Simulation summary

HSEsol run on Sc₃GaAlN₅ (R3m), +1.5% uniaxial deformation along [0001] finished: theoretical smallest direct gap = 3.572 eV